* Li3BrI2 [Imm2], (100) surface, 10.9 Å film: optB86b-vdW (remark: doubtful: it includes the strain energy of another functional's geometry) surface energy γ 0.26 J/m2
* ZrW4Mo5 [P4/mmm], (110) surface, 4.5 Å film: DFT-HSE06 (remark: doubtful: it includes the strain energy of another functional's geometry) surface energy γ 3.10 J/m2
* Rh3Co7 [Amm2], (110) surface, 7.8 Å film: DFT-PBEsol surface energy γ 2.72 J/m2
* cubic HfMnIrRh [F-43m], (110)-oriented surface, film 4.4 angstroms in thickness: MACE-MPA-0 (machine-learned potential) surface energy γ 1.73 J/m2
* Sc2Ir6B [Fm-3m], (111) surface, 18.4 Å film: HSE12s (remark: doubtful: it includes the strain energy of another functional's geometry) surface energy γ 2.78 J/m2
* C14 Laves phase KNa2, (10-10)-oriented surface, film 12.7 angstroms in thickness: DFT-r2SCAN surface energy γ 0.17 J/m2
* orthorhombic Ru3CuAl8 [Immm], (010)-oriented surface, film 12.5 angstroms in thickness: DFT-HSE06 (remark: doubtful: it includes the strain energy of another functional's geometry) surface energy γ 1.64 J/m2
* ZrCo2P2 [I4/mmm], (100) surface, 5.5 Å film: MACE-MPA-0 (machine-learned potential) surface energy γ 1.64 J/m2
* ThCr2Si2-type LaCo2P2 [I4/mmm], (101)-oriented surface, film 7.1 angstroms in thickness: DFT-PBEsol surface energy γ 1.49 J/m2
* tetragonal Si4C [I4_1/amd], (110)-oriented surface, film 9.9 angstroms in thickness: Tersoff (force field) surface energy γ 1.93 J/m2
* hexagonal WMo2CrN4 [P-6m2], (11-20)-oriented surface, film 5.6 angstroms in thickness: DFT-HSE06 (remark: doubtful: it includes the strain energy of another functional's geometry) surface energy γ 2.44 J/m2
* tetragonal K2CdGeSe4 [I-42m], (100)-oriented surface, film 7.9 angstroms in thickness: r²SCAN+D3(BJ) (remark: doubtful: it includes the strain energy of another functional's geometry) surface energy γ 0.36 J/m2
* orthorhombic NbCoP [Pnma], (010)-oriented surface, film 5.4 angstroms in thickness: DFT-PBEsol surface energy γ 2.88 J/m2
* orthorhombic MgZnO2 [Pmc2_1], (010)-oriented surface, film 11.2 angstroms in thickness: rigid-ion Morse (force field) surface energy γ 1.22 J/m2
* cubic Ta3V [Fm-3m], (110)-oriented surface, film 4.5 angstroms in thickness: DFT-PBEsol surface energy γ 2.55 J/m2
* monoclinic Ti2TaAl9 [C2/m], (100)-oriented surface, film 20.5 angstroms in thickness: r²SCAN+SOC (remark: doubtful: it includes the strain energy of another functional's geometry) surface energy γ 1.67 J/m2
* tetragonal MgY3Ir2 [P4/mmm], (101)-oriented surface, film 9.9 angstroms in thickness: DFT (LDA) (remark: doubtful: it includes the strain energy of another functional's geometry) surface energy γ 1.75 J/m2
* tetragonal LaBi3 [I4/mmm], (100)-oriented surface, film 9.4 angstroms in thickness: DFT-PBEsol surface energy γ 0.67 J/m2
* tetragonal ZrCu2Si2 [I4/mmm], (100)-oriented surface, film 5.6 angstroms in thickness: DFT-PBEsol surface energy γ 1.99 J/m2
* orthorhombic Rb2GeClBr3 [Immm], (100)-oriented surface, film 7.8 angstroms in thickness: PBEsol+D3(BJ) (remark: doubtful: it includes the strain energy of another functional's geometry) surface energy γ 0.33 J/m2
* Fe2Pd3Au [P4/mmm], (110) surface, 3.9 Å film: DFT (LDA) (remark: doubtful: it includes the strain energy of another functional's geometry) surface energy γ 2.30 J/m2
* orthorhombic ScZr2In3 [Cmmm], (100)-oriented surface, film 6.6 angstroms in thickness: MS0 (remark: doubtful: it includes the strain energy of another functional's geometry) surface energy γ 1.31 J/m2
* Al4NP3 [R3m], (11-20) surface, 5.5 Å film: DFT-r2SCAN surface energy γ 0.86 J/m2
* monoclinic HfTiNi2 [P2_1/m], (010)-oriented surface, film 7.9 angstroms in thickness: DFT (LDA) (remark: doubtful: it includes the strain energy of another functional's geometry) surface energy γ 2.38 J/m2